Task: estimate the BEEF-vdW result for intermetallic VSn2 (space group I4/mcm, tetragonal).
Answer: DOS within ~0.2 eV of EF 0.796 states/eV per atom and energy relative to the P6422 phase -190.1 meV/atom

Task: estimate the vdW-DF-cx result for the hafnium tantalum nitride HfTa3N4 (space group C2/m, monoclinic) (using the HfMo3N4 cell parameters).
Answer: DOS within ~0.2 eV of EF 0.306 states/eV per atom

Task: estimate the PBEsol result for intermetallic MnSnPb (space group Ima2, orthorhombic).
Answer: DOS within ~0.2 eV of EF 0.640 states/eV per atom, spin polarisation near the Fermi level -9.11 % and maximum local spin moment 2.727 μ_B

Q: What does optB86b-vdW give for intermetallic RhSn2 (space group I4/mcm, tetragonal) ((110) in-plane biaxial strain of -2%)?
A: The DOS within ~0.2 eV of EF is 0.385 states/eV per atom.

Q: What does HISS give for TiMoPt4Ag2 (space group P-4m2)?
A: The DOS within ~0.2 eV of EF is 0.230 states/eV per atom, the spin polarisation near the Fermi level is 75.68 % and the maximum local spin moment is 2.896 μ_B.

Task: estimate the optB88-vdW result for intermetallic Ti3Pd5 (space group P4/mmm, tetragonal).
Answer: DOS within ~0.2 eV of EF 0.700 states/eV per atom

Q: What does r2SCAN give for AuSi4Sb2 (space group C2/m, monoclinic)?
A: The DOS within ~0.2 eV of EF is 0.293 states/eV per atom.

Q: What does r2SCAN+SOC give for the calcium nickel oxide CaNiO2 (space group P4/mmm, tetragonal)?
A: The DOS within ~0.2 eV of EF is 0.477 states/eV per atom, the maximum local spin moment is 0.550 μ_B and the largest single-atom μ_orb (magnitude) is 0.055 μ_B.

Q: What does AM05 give for La4O3 (space group I4/mmm) (+1% biaxial strain in the (001) plane, other dimensions held)?
A: The DOS within ~0.2 eV of EF is 0.706 states/eV per atom.

Q: What does LDA give for Ba4AgAu2Bi (space group R-3m)?
A: The DOS within ~0.2 eV of EF is 0.603 states/eV per atom.

Q: What does rMS-RPBEl give for cubic BaNbO3?
A: The DOS within ~0.2 eV of EF is 0.255 states/eV per atom.

Q: What does r2SCAN+SOC give for Mg5In (space group Amm2)?
A: The DOS within ~0.2 eV of EF is 0.406 states/eV per atom.

Task: estimate the LDA (VWN) result for the cadmium cobalt oxide CdCoO2 (space group P4/mmm, tetragonal).
Answer: DOS within ~0.2 eV of EF 1.198 states/eV per atom, mean carrier speed at the Fermi energy 1.004 10⁵ m/s, spin polarisation near the Fermi level -95.89 % and maximum local spin moment 2.575 μ_B

Q: What does PBEsol give for intermetallic CoNiRu6 (space group Cmmm, orthorhombic) (using the CoNiCu6 cell parameters)?
A: The DOS within ~0.2 eV of EF is 1.537 states/eV per atom, the spin polarisation near the Fermi level is -8.87 % and the maximum local spin moment is 1.291 μ_B.

Task: estimate the r2SCAN result for intermetallic HfCr4Al3 (space group P4/mmm, tetragonal).
Answer: DOS within ~0.2 eV of EF 0.410 states/eV per atom, spin polarisation near the Fermi level -64.84 %, GH 94.88 GPa, Young's modulus (Voigt–Reuss–Hill average) 227.7 GPa, elastic constant C11 211.7 GPa and elastic constant C12 74.23 GPa

Task: estimate the PBEsol result for the platinum aluminum germanide Pt4Al5Ge (space group Cmmm, orthorhombic).
Answer: DOS within ~0.2 eV of EF 0.305 states/eV per atom